Computed values

Crystal; Space group; Theory; Computed offset of the absorption onset above the band gap [eV]; Photon energy at which the direct absorption coefficient reaches 10 μm⁻¹ [eV]; Direct-transition absorption coefficient α(589 nm) [per μm]; Theoretical maximum power conversion efficiency of a 0.5 μm thick solar cell from direct absorption [%]
Cs2PbCo3F12; P-1; r2SCAN+U shifted to the HSE06 gap; 0.04; 4.56; 0.52; 19.7
orthorhombic CsBiCdTe₃; Cmcm, No. 63; r2SCAN shifted to the HSE06 gap + SOC; 0.25; 1.41; 41; 22.3
Ag2Al2SnS6; C2/m; r2SCAN shifted to the HSE06 gap; 0.62; 3.47; 0.00; 3.8
K2CuCoCl6; P-1; r2SCAN+U shifted to the HSE06 gap; 0.06; 2.64; 0.00; 12.1
monoclinic Na₃CrNp₂N₆; C2/m, No. 12; r2SCAN shifted to the HSE06 gap; 0.38; 2.04; 13; 19.2
tetragonal LiScOSe; I4̄m2, No. 119; r2SCAN shifted to the HSE06 gap; 1.48; 3.82; 0.00; 3.2
monoclinic SbNSe; P2₁/c, No. 14; r2SCAN+rVV10 shifted to the HSE06 gap; 0.34; 2.48; 0.00; 15.5
AgAs15; P-1; r2SCAN+rVV10 shifted to the HSE06 gap; 0.38; 1.77; 23; 21.5